First-principles data

According to PET-OMat-S+D3(BJ) (machine-learned potential), orthorhombic copper(II) metasilicate (CuSiO3) (space group Pmma, no. 51) (uniaxial [010] strain of +3%) (remark: not the ground state; without LO-TO splitting) has a top zone-centre optical mode of 961 cm^-1.